First-principles data

amorphous InGaZnO4, O atom (bonded to 3 In and 1 Zn at 2.07 to 2.27 Å), defect-free, quenched sample 8 by r²SCAN (remark: such values missed their lab check; a learned potential made the glass) => electric quadrupole coupling constant C_Q of the O-17 nucleus 4.19 MHz, EFG asymmetry parameter η 0.54